r²SCAN gives a Zn atom (with a share of the trapped electrons; neighbours O at 2.00, 2.02 and 2.05 Å; nearest metal Zn at 2.53 Å; 1.69 Å from the defect) at an O vacancy (charge 0; the missing O was bonded to 1 Ga and 3 Zn; nearest metals Zn at 1.7 Å, Zn at 1.7 Å, Zn at 1.9 Å, Ga at 2.1 Å and Ga at 3.3 Å) in a-In–Ga–Zn–O with cation ratio In:Ga:Zn = 1:3:6 (remark: a learned potential made the glass) a change in atomic-sphere s occupancy Δns (same atom, with the defect minus without) of 0.05.
ωB97M-V/SMD//B3LYP-D4 gives the second intermediate in the aqueous cleavage of the Si-N bond of Si(OH)2F-NHSiH3 (a cluster model of silicon nitride) by water (helped by NH3) (3 further explicit waters, etchant at 1 mol/L, associative path; at this point: adduct) a Si–N(leaving group) Wiberg bond index of 0.41, an IAO partial charge of the central Si of 1.90 e and a net atomic charge of the leaving N from IAO population analysis of -0.94 e.